| crystal | symmetry | method | result |
|---|---|---|---|
| Mg2Au5Ga | Pbam, orthorhombic | r2SCAN | unscreened free-carrier plasma energy ħω_p 7.14 eV; smallest principal Drude plasma energy ħω_p 6.76 eV; plasmonic FOM (−Re ε/Im ε) at 633 nm 1.3; fraction of incident sunlight absorbed by an opaque specimen 19 %; daylight transmittance of a 10 nm film 24 %; width of the hyperbolic region 0.00 eV |
| BaNi4P2 | R-3m | r2SCAN | unscreened free-carrier plasma energy ħω_p 4.18 eV; smallest principal Drude plasma energy ħω_p 2.64 eV; energy of the lowest plasmon mode 13.04 eV; plasmonic FOM (−Re ε/Im ε) at 633 nm 0.25; fraction of incident sunlight absorbed by an opaque specimen 44 %; daylight transmittance of a 10 nm film 41 % |
| Y3RhPt2GaSn2 | Amm2, orthorhombic | r2SCAN | unscreened free-carrier plasma energy ħω_p 3.80 eV; smallest principal Drude plasma energy ħω_p 2.91 eV; energy of the lowest plasmon mode 15.04 eV; fraction of incident sunlight absorbed by an opaque specimen 51 %; daylight transmittance of a 10 nm film 23 %; width of the hyperbolic region 0.00 eV |
| SrPdAsO6 | P312, trigonal | r2SCAN | unscreened free-carrier plasma energy ħω_p 0.61 eV; smallest principal Drude plasma energy ħω_p 0.48 eV; energy of the lowest plasmon mode 1.10 eV; width of the transparent window on the high-energy side of the plasmon 0.00 eV; fraction of incident sunlight absorbed by an opaque specimen 81 %; daylight transmittance of a 10 nm film 88 % |
| Zr4InAlN2 | P-6m2 | r2SCAN | unscreened free-carrier plasma energy ħω_p 3.62 eV; smallest principal Drude plasma energy ħω_p 2.62 eV; energy of the lowest plasmon mode 14.64 eV; fraction of incident sunlight absorbed by an opaque specimen 46 %; daylight transmittance of a 10 nm film 20 %; width of the hyperbolic region 0.00 eV |
| Pd2CuIn | I4/mmm, tetragonal | r2SCAN | unscreened free-carrier plasma energy ħω_p 7.07 eV; smallest principal Drude plasma energy ħω_p 6.17 eV; plasmonic FOM (−Re ε/Im ε) at 633 nm 0.42; fraction of incident sunlight absorbed by an opaque specimen 33 %; daylight transmittance of a 10 nm film 31 %; width of the hyperbolic region 0.00 eV |
| ScFe2Al4 | I4/mmm, tetragonal | r2SCAN | unscreened free-carrier plasma energy ħω_p 2.39 eV; energy of the lowest plasmon mode 16.62 eV; fraction of incident sunlight absorbed by an opaque specimen 48 %; daylight transmittance of a 10 nm film 24 %; mean imaginary part of the interband dielectric function from 800 to 2500 nm 30 |
| Ti2NbSi | Cmcm | r2SCAN | unscreened free-carrier plasma energy ħω_p 3.08 eV; smallest principal Drude plasma energy ħω_p 2.49 eV; energy of the lowest plasmon mode 19.01 eV; fraction of incident sunlight absorbed by an opaque specimen 42 %; daylight transmittance of a 10 nm film 21 %; width of the hyperbolic region 0.00 eV |
| Sr2NiGe3 | Pmm2, orthorhombic | r2SCAN | unscreened free-carrier plasma energy ħω_p 3.37 eV; smallest principal Drude plasma energy ħω_p 2.39 eV; energy of the lowest plasmon mode 13.06 eV; fraction of incident sunlight absorbed by an opaque specimen 55 %; daylight transmittance of a 10 nm film 36 %; width of the hyperbolic region 0.00 eV |
| RhAuZn | P63/mmc, hexagonal | r2SCAN | unscreened free-carrier plasma energy ħω_p 4.08 eV; smallest principal Drude plasma energy ħω_p 3.66 eV; energy of the lowest plasmon mode 12.72 eV; plasmonic FOM (−Re ε/Im ε) at 633 nm 0.47; fraction of incident sunlight absorbed by an opaque specimen 40 %; daylight transmittance of a 10 nm film 25 % |
| Ir2ZnGe | P4/mmm, tetragonal | r2SCAN | unscreened free-carrier plasma energy ħω_p 4.94 eV; smallest principal Drude plasma energy ħω_p 4.49 eV; energy of the lowest plasmon mode 19.99 eV; fraction of incident sunlight absorbed by an opaque specimen 45 %; daylight transmittance of a 10 nm film 26 %; width of the hyperbolic region 0.00 eV |
| Sc6Ga2CO | Fm-3m, cubic | r2SCAN | unscreened free-carrier plasma energy ħω_p 3.03 eV; energy of the lowest plasmon mode 0.64 eV; interband threshold energy E_ib 0.86 eV; width of the transparent window on the high-energy side of the plasmon 0.22 eV; fraction of incident sunlight absorbed by an opaque specimen 52 %; daylight transmittance of a 10 nm film 22 % |